Computed values

amorphous Sb21Se79 / DFT-HSE06 (remark: a learned potential made the glass; the network and its density may be an artifact of the potential) / theoretical E_g (without band tails): 2.049 eV
a-SbSeS (atomic ratio Sb:Se:S = 16:17.6:66.4) / DFT-HSE06 (remark: a learned potential made the glass; the network and its density may be an artifact of the potential) / theoretical E_g (without band tails): 2.534 eV
a-GeSbSeS (atomic ratio Ge:Sb:Se:S = 11:20:51.1:17.9) / DFT-HSE06 (remark: a learned potential made the glass) / theoretical E_g (without band tails): 2.354 eV
a-SbSeS (atomic ratio Sb:Se:S = 22:24.2:53.8) / DFT-HSE06 (remark: a learned potential made the glass; the network and its density may be an artifact of the potential) / theoretical E_g (without band tails): 2.294 eV